Computed values

Task: estimate the r²SCAN+rVV10 result for orthorhombic BeZrTe (space group Cmmm).
Answer: field gradient Vzz (Be) 0.25 ×10²¹ V/m², field gradient's asymmetry (Be) 0.52, quadrupole coupling size (Be) 0.325 MHz, highest NQR line (Be) 0.170 MHz, field gradient Vzz (Zr) 1.06 ×10²¹ V/m² and field gradient's asymmetry (Zr) 0.87

Q: What does r²SCAN give for monoclinic La2InN3 (space group C2/c)?
A: The field gradient Vzz (In) is 4.55 ×10²¹ V/m², the field gradient's asymmetry (In) is 0.98, the quadrupole coupling size (In) is 84.9 MHz and the highest NQR line (In) is 13.0 MHz.

Q: What does r²SCAN give for trigonal CsRbHgF6 (space group P3m1)?
A: The field gradient Vzz (Cs) is 0.51 ×10²¹ V/m², the field gradient's asymmetry (Cs) is 0.13, the quadrupole coupling size (Cs) is 0.042 MHz, the highest NQR line (Cs) is 0.009 MHz, the field gradient Vzz (Rb) is -0.75 ×10²¹ V/m² and the field gradient's asymmetry (Rb) is 0.02.

Task: estimate the r²SCAN result for orthorhombic Zr2FeP (space group Amm2).
Answer: field gradient Vzz (Fe) 2.90 ×10²¹ V/m², field gradient's asymmetry (Fe) 0.76, field gradient Vzz (P) 0.98 ×10²¹ V/m² and field gradient's asymmetry (P) 0.96

Q: What does r²SCAN give for tetragonal HfAgGe (space group I4/mmm)?
A: The field gradient Vzz (Hf) is 2.39 ×10²¹ V/m², the field gradient's asymmetry (Hf) is 0.00, the quadrupole coupling size (Hf) is 194 MHz, the highest NQR line (Hf) is 41.7 MHz, the field gradient Vzz (Ag) is -2.98 ×10²¹ V/m² and the field gradient's asymmetry (Ag) is 0.42.

Task: estimate the r²SCAN result for tetragonal Ni15Zn4Al (space group P4/mmm).
Answer: field gradient Vzz (Al) -0.17 ×10²¹ V/m², field gradient's asymmetry (Al) 0.00, quadrupole coupling size (Al) 0.619 MHz and highest NQR line (Al) 0.186 MHz

Q: What does r²SCAN give for orthorhombic GdBCO (Ba2GdCu3O7) (space group Pmmm)?
A: The field gradient Vzz (Ba) is -10.3 ×10²¹ V/m², the field gradient's asymmetry (Ba) is 0.94, the quadrupole coupling size (Ba) is 58.7 MHz, the highest NQR line (Ba) is 33.4 MHz, the field gradient Vzz (Gd) is -6.48 ×10²¹ V/m² and the field gradient's asymmetry (Gd) is 0.51.

Task: estimate the r²SCAN result for cubic Ba2YRhO6 (space group Fm-3m).
Answer: field gradient Vzz (Ba) 0.00 ×10²¹ V/m², field gradient Vzz (Y) 0.00 ×10²¹ V/m², field gradient Vzz (Rh) 0.00 ×10²¹ V/m², field gradient Vzz (O) 6.85 ×10²¹ V/m², field gradient's asymmetry (O) 0.00 and quadrupole coupling size (O) 4.24 MHz

Task: estimate the r²SCAN+rVV10 result for tetragonal FrLiI2 (space group P4/nmm).
Answer: field gradient Vzz (Fr) 4.18 ×10²¹ V/m², field gradient's asymmetry (Fr) 0.00, field gradient Vzz (Li) -0.017 ×10²¹ V/m², field gradient's asymmetry (Li) 0.00, quadrupole coupling size (Li) 0.017 MHz and highest NQR line (Li) 0.008 MHz

Q: What does r²SCAN+rVV10 give for triclinic CsPH2Cl8 (space group P-1)?
A: The field gradient Vzz (H) is 2.21 ×10²¹ V/m², the field gradient's asymmetry (H) is 0.01, the quadrupole coupling size (H) is 0.153 MHz and the highest NQR line (H) is 0.115 MHz.

Task: estimate the r²SCAN result for YZrRh (space group Pnma).
Answer: field gradient Vzz (Y) -2.87 ×10²¹ V/m², field gradient's asymmetry (Y) 0.08, field gradient Vzz (Zr) 4.45 ×10²¹ V/m², field gradient's asymmetry (Zr) 0.30, quadrupole coupling size (Zr) 18.9 MHz and highest NQR line (Zr) 5.58 MHz

Q: What does r²SCAN+rVV10 give for Cs3Nb2AsSe11 (space group Cc)?
A: The field gradient Vzz (As) is -17.4 ×10²¹ V/m², the field gradient's asymmetry (As) is 0.58, the quadrupole coupling size (As) is 131 MHz and the highest NQR line (As) is 69.0 MHz.

Task: estimate the r²SCAN result for tetragonal Ba2SrZn2 (space group P4/mbm).
Answer: field gradient Vzz (Sr) 4.12 ×10²¹ V/m², field gradient's asymmetry (Sr) 0.00, quadrupole coupling size (Sr) 30.4 MHz, highest NQR line (Sr) 5.06 MHz, field gradient Vzz (Zn) 3.13 ×10²¹ V/m² and field gradient's asymmetry (Zn) 0.58

Q: What does r²SCAN+rVV10 give for monoclinic C10H12N8S2Zn (space group C2/c)?
A: The field gradient Vzz (Zn) is -3.30 ×10²¹ V/m², the field gradient's asymmetry (Zn) is 0.40, the quadrupole coupling size (Zn) is 9.73 MHz, the highest NQR line (Zn) is 2.83 MHz, the field gradient Vzz (S) is 20.2 ×10²¹ V/m² and the field gradient's asymmetry (S) is 0.03.

Q: What does r²SCAN give for tetragonal La3Mg2Al (space group P4/mmm)?
A: The field gradient Vzz (Mg) is 0.33 ×10²¹ V/m², the field gradient's asymmetry (Mg) is 0.00, the quadrupole coupling size (Mg) is 1.60 MHz, the highest NQR line (Mg) is 0.479 MHz, the field gradient Vzz (Al) is -1.48 ×10²¹ V/m² and the field gradient's asymmetry (Al) is 0.00.

Task: estimate the r²SCAN+rVV10 result for orthorhombic SrPtSb2 (space group Cmcm).
Answer: field gradient Vzz (Sr) 0.57 ×10²¹ V/m², field gradient's asymmetry (Sr) 0.92, quadrupole coupling size (Sr) 4.22 MHz and highest NQR line (Sr) 0.653 MHz

Task: estimate the r²SCAN result for tetragonal LaNiB4 (space group I4/mmm).
Answer: field gradient Vzz (Ni) -2.86 ×10²¹ V/m², field gradient's asymmetry (Ni) 0.77, quadrupole coupling size (Ni) 11.2 MHz and highest NQR line (Ni) 6.12 MHz

Task: estimate the r²SCAN result for ZrFe2Si2 (space group I4/mmm).
Answer: field gradient Vzz (Zr) 1.02 ×10²¹ V/m², field gradient's asymmetry (Zr) 0.00, quadrupole coupling size (Zr) 4.33 MHz, highest NQR line (Zr) 1.30 MHz, field gradient Vzz (Fe) 1.48 ×10²¹ V/m² and field gradient's asymmetry (Fe) 0.00

Q: What does r²SCAN give for tetragonal V2Fe3 (space group I4/mmm)?
A: The field gradient Vzz (V) is 0.25 ×10²¹ V/m², the field gradient's asymmetry (V) is 0.00, the quadrupole coupling size (V) is 0.309 MHz and the highest NQR line (V) is 0.066 MHz.

Task: estimate the r²SCAN result for orthorhombic ordered In0.2Ga0.8 (space group Fmmm).
Answer: field gradient Vzz (In) -1.85 ×10²¹ V/m², field gradient's asymmetry (In) 0.71, quadrupole coupling size (In) 34.5 MHz and highest NQR line (In) 5.51 MHz

Task: estimate the r²SCAN result for tetragonal NiRhAl2 (space group P4/mmm).
Answer: field gradient Vzz (Ni) 1.09 ×10²¹ V/m², field gradient's asymmetry (Ni) 0.00, quadrupole coupling size (Ni) 4.27 MHz, highest NQR line (Ni) 2.14 MHz, field gradient Vzz (Rh) -1.40 ×10²¹ V/m² and field gradient's asymmetry (Rh) 0.00

Task: estimate the r²SCAN+rVV10 result for monoclinic Y6Sn2SbSe3 (space group C2/m).
Answer: field gradient Vzz (Sb) 2.70 ×10²¹ V/m², field gradient's asymmetry (Sb) 0.33, quadrupole coupling size (Sb) 35.4 MHz and highest NQR line (Sb) 10.4 MHz

Q: What does r²SCAN+rVV10 give for tetragonal Sr2IrN (space group I-42d)?
A: The field gradient Vzz (Sr) is -12.1 ×10²¹ V/m², the field gradient's asymmetry (Sr) is 0.13, the quadrupole coupling size (Sr) is 89.5 MHz, the highest NQR line (Sr) is 14.9 MHz, the field gradient Vzz (N) is -4.16 ×10²¹ V/m² and the field gradient's asymmetry (N) is 0.00.

Task: estimate the r²SCAN result for MgZr2Rh4Zn (space group R-3m).
Answer: field gradient Vzz (Mg) 0.01 ×10²¹ V/m², field gradient Vzz (Zr) 0.10 ×10²¹ V/m², field gradient's asymmetry (Zr) 0.00, quadrupole coupling size (Zr) 0.437 MHz, highest NQR line (Zr) 0.131 MHz and field gradient Vzz (Zn) -0.07 ×10²¹ V/m²